Computed values

radium niobium oxide RaNbO3 (Pm-3m) by hybrid DFT (HSE06) => volume 14 Å³ per atom
AlRe3O12 (R3) by r²SCANh => static dielectric constant 4
calcium indium telluride Ca3InTe4 (Pm-3m), (1 1 0)-oriented surface by DFT (r2SCAN) => surface energy 0.5 J/m²
AcOI (P4/nmm) by r²SCAN+rVV10 => volume 28 Å³ per atom
KTi2SbO6 (P-3) by DFT (r2SCAN) => magnetic moment 0.0 μB per atom
Ta3Tc intermetallic (P4/nmm), (1 1 8)-oriented surface by DFT (r2SCAN) => surface energy 3.2 J/m²
NaCaGaNF (P4/nmm) by DFT (r2SCAN) => shear modulus 47 GPa, Young's modulus 115 GPa
KSr3Ti2Ta2O12 (P4/mmm) by r²SCAN, from the Fermi surface => mean plasma frequency 2.50 eV
lanthanum aluminum tungsten oxide La8Al2W14O51 (P-3) by DFT (r2SCAN) => volume 13 Å³ per atom
Si3F10 (P1) by r²SCAN with independent particles and HSE06's gap => Abbe number 7.5, electronic permittivity by independent particles 1.78, limiting solar efficiency of a film 500 nm thick 3.2 %, absorption coefficient at 589 nm 0.00 per μm
Ti2TaS6 (P-31m) by DFT (r2SCAN) => logarithmic mean energy of the phonons that couple 14.4 meV, London penetration depth without defects in r2SCAN 87 nm, coherence length without defects in r2SCAN 479 nm, product of λ and the phonons' mean square energy in r2SCAN 236 meV²
AuInGeTe4 (I-4) by hybrid DFT (HSE06) => calculated least direct gap 1.00 eV
cubic antiperovskite Ba3SnO by r²SCAN+rVV10 => shear modulus 29 GPa, Young's modulus 71 GPa
orthorhombic CdP2 by HSEsol => calculated band gap 2.0 eV; vs expt.: CdP2 (phase not stated): band gap = 1.93 eV (approximate)
LiAlW2Si3N8 (P6_3/mmc) by hybrid DFT (HSE06) => calculated least direct gap 2.65 eV, calculated band gap with spin-orbit coupling 2.57 eV
cesium silver telluride Cs4Ag2Te3 (Pm) by hybrid DFT (HSE06) => calculated least direct gap 1.05 eV, calculated band gap with spin-orbit coupling 0.96 eV
sodium lanthanum gold oxide NaLa2AuO6 (P2_1/c), element: Au by r²SCAN, harmonic => lowest optical phonon at Γ (negative if imaginary) by r2SCAN 71 cm⁻¹, highest phonon at Γ without the LO shift by r2SCAN 616 cm⁻¹, lowest phonon among the waves that double the cell (negative if imaginary) by r2SCAN 50 cm⁻¹, most imaginary phonon (negative, or 0 if there is none) by r2SCAN 0 cm⁻¹, top of the phonon spectrum by r2SCAN 653 cm⁻¹, mean phonon frequency by r2SCAN 309 cm⁻¹
Li2InIrS4 (R-3m) by r²SCANh => calculated least direct gap 2.38 eV, density 5.42 g/cm³, energy above competing phases 61 meV/atom
lithium aluminum silicide LiAlSi5 (Cmc2_1) by DFT (r2SCAN) => reflectance at 58.4 nm by TDDFT 3.7 %, reflectance at 30.4 nm by TDDFT 0.12 %, depth of absorption at 58.4 nm by TDDFT 106.1 nm, depth of absorption at 30.4 nm by TDDFT 357.7 nm
BaMgHgSb2 (Pnma), temperature: 600, bands: hse06, carriers: electrons, doping: 19 by strained cells' levels (r²SCAN, without spin-orbit coupling) => electrons' deformation potential 3.4 eV
TaMo (Pm-3m) by DFT (r2SCAN) => root-mean-square Fermi velocity 8.66 10⁵ m/s, plasma frequency along a 8.08 eV, plasma frequency along b 8.08 eV, plasma frequency along c 8.08 eV
barium tin telluride BaSn2Te3 (P-3m1) by r²SCAN+rVV10 => shear modulus 24 GPa, Young's modulus 60 GPa
FeTi6SbO16 (C2/m) by PBEsol+U, on the structure from r²SCAN => electronic permittivity 7.28
Cu14Zn9Si3 (R3m) by DFT (r2SCAN) => width of the hyperbolic range of photon energy 0.00 eV, chroma C* 2, lightness L* 84, redness a* 2, yellowness b* 0.0, least plasma energy over polarisations 4.17 eV
Mg8GeSb (P4mm) by vdW-DF-cx => density 2.71 g/cm³, energy above competing phases 52 meV/atom, states at Fermi level 0.26 per eV per atom
SrRhSi3 (I4mm) by DFT (r2SCAN) => shear modulus 50 GPa, Young's modulus 130 GPa
nickel zinc germanide NiZnGe (F-43m), spin-orbit: if heavy by linear response in r²SCAN => electron-phonon coupling λ 0.44
NaHTe (P2_1/m) by r²SCAN+rVV10 => volume 23 Å³ per atom
ZrIn2 intermetallic (I4_1/amd) by r²SCAN+rVV10 => shear modulus 53 GPa, Young's modulus 134 GPa
Ni2Pt (Immm) by DFT (PBEsol) => phonon-limited resistivity at 300 K along the best direction 3.16 μΩ cm, mean spin polarisation of a current that phonons alone scatter 70 %, size of the mean spin polarisation of a current that phonons alone scatter 70 %, largest spin polarisation along any direction of a current that phonons alone scatter 74 %
zinc scandium gallium sulfide ZnScGaS4 (I-4) by DFT (r2SCAN) => volume 23 Å³ per atom
MnFe intermetallic (Pm-3m) by DFT (r2SCAN) => shear modulus 75 GPa, Young's modulus 185 GPa